Computed values

[HSE06] Hf₂ZrScNb₄ (Cmm2, orthorhombic), 2:2 superlattice: N(E) within ~0.4 eV of EF = 1.100 states/eV per atom
[LDA] Ta₄Al₃Si₃ (P2/m, monoclinic), 1:1 superlattice: N(E) within ~0.4 eV of EF = 0.457 states/eV per atom
[LDA] Ni₂Au (P3̄m1, trigonal): N(E) within ~0.4 eV of EF = 1.458 states/eV per atom, near-EF spin polarization = -53.78 %, maximum local spin moment = 0.552 Bohr magnetons
[r2SCAN] MoCr₅AlGa (Pmm2, orthorhombic), 1:1 superlattice: N(E) within ~0.4 eV of EF = 0.637 states/eV per atom